Computed values

HSE06 run on MgTiRuIr in F-43m, +1% biaxial strain in the (111) plane finished: computed electronic band gap = 0.00 eV
PBEsol+DMFT run on Cr3Si-type Nb3Sb, at 8 GPa finished: max. long-lived d moment (PM state) = 0.058 Bohr magnetons, highest instantaneous on-site magnetic moment of the d electrons = 1.732 Bohr magnetons, m*/m_band = 1.100
PBEsol+SOC run on SrGa2H2 in P-3m1 finished: mean density of states in a window of roughly ±0.2 eV centred on E_F = 0.048 states/eV per atom
BEEF-vdW run on WMoSiGe3 in Cm, -1% uniaxial strain along [100] finished: mean density of states in a window of roughly ±0.2 eV centred on E_F = 0.168 states/eV per atom